We ran PBEsol ΔSCF on r2SCAN+rVV10 geometries on a surface Hf atom (bonded to 4 O and 2 F, and to C of the adsorbate; 1.0 Å below the adsorbate-free surface's top heavy atom) beside intact adsorbed Ru(EtCp)2 on surface-fluorinated monoclinic HfO2(001) bearing 7.6 bridging fluorine atoms per square nanometer (areal coverage of 0.95 per square nanometer) (remark: its lab check passed, but had no case like this; one of several forms of this termination; the surface is metastable, as it has a lower form; less sure, as electrons probably drifted into a level that the hole pulls down; less sure for a transition metal in a compound) and found that its ΔEB(Hf 4f7/2) relative to the substrate line is 0.02 eV.